Task: estimate the rev-vdW-DF2 result for the reaction TiCpCl* → TiCl* + (Cp)* on Si/Ti-terminated Ti5Si3(0001) (remark: the saddle has no imaginary mode on a rigid slab; the program warned about an electronic state).
Answer: length of the breaking Ti-C bond in the transition state 2.70 Å, net atomic Bader charges summed over the adsorbate in the transition state -0.76 e and zero-point energy contribution to the forward activation barrier -0.01 eV